With hybrid DFT (HSE06), we obtain for Ba1 Ca1 Cr1 F7 (P2/c, monoclinic) an ε_∞ of 2.31, a refr. index of 1.52, an optical anisotropy Δn of 0.021, an electronic zero-frequency reflectivity R(0) of 0.043 and an electronic polarisability of 10.1 Å³ per formula unit.
Calculations on O4 S3 Sc4 (Amm2, orthorhombic) with hybrid DFT (HSE06) yield an ε_∞ of 6.30, a refr. index of 2.51, an optical anisotropy Δn of 0.640, an electronic zero-frequency reflectivity R(0) of 0.185 and an electronic polarisability of 23.7 Å³ per formula unit.
With hybrid DFT (HSE06), we obtain for Y4Te3S4 (C2/m) an ε_∞ of 7.18, a refr. index of 2.68, an optical anisotropy Δn of 0.312, an electronic zero-frequency reflectivity R(0) of 0.208 and an electronic polarisability of 48.6 Å³ per formula unit.
With r2SCAN+U and HSE06, we obtain for Ba2 Mn2 O5 (Pbam, orthorhombic) an ε_∞ of 4.99, an ionic part of the relative permittivity of 11.2, a refr. index of 2.23, an optical anisotropy Δn of 0.032, an electronic zero-frequency reflectivity R(0) of 0.146 and an electronic polarisability of 17.3 Å³ per formula unit.
Calculations on Al1 Mg1 O5 P1 (P21/c, monoclinic) with DFT (r2SCAN) yield an ε_∞ of 2.44, an ionic part of the relative permittivity of 2.95, a refr. index of 1.56, an optical anisotropy Δn of 0.015, an electronic zero-frequency reflectivity R(0) of 0.048 and an electronic polarisability of 7.50 Å³ per formula unit.
With hybrid DFT (HSE06), we obtain for AgSO4·H2O (P-1, triclinic) an ε_∞ of 3.49, a refr. index of 1.87, an optical anisotropy Δn of 0.315, an electronic zero-frequency reflectivity R(0) of 0.092 and an electronic polarisability of 10.9 Å³ per formula unit.
Calculations on Bi2 Ca1 O6 Ti1 (R3, rhombohedral) with hybrid DFT (HSE06) yield an ε_∞ of 5.22, a refr. index of 2.28, an optical anisotropy Δn of 0.114, an electronic zero-frequency reflectivity R(0) of 0.153 and an electronic polarisability of 19.7 Å³ per formula unit.
With DFT (r2SCAN), we obtain for Cr1 O6 Y2 (I-42m, tetragonal) an ε_∞ of 4.05, an ionic part of the relative permittivity of 8.43, a refr. index of 2.01, an optical anisotropy Δn of 0.025, an electronic zero-frequency reflectivity R(0) of 0.113 and an electronic polarisability of 14.7 Å³ per formula unit.